## AgGe$_3$Te$_4$ [Pm]
r²SCAN+rVV10 results
net moment: 0.00 μB per atom

## Mn6Si2B [P-62m]
r²SCAN results
net moment: 1.96 μB per atom

## Ba$_3$Bi$_2$MgO$_9$ [P-3m1]
r²SCAN+rVV10 results
net moment: 0.00 μB per atom

## HgGa4As4S [R3m]
HSE06+D3 results
net moment: 0.00 μB per atom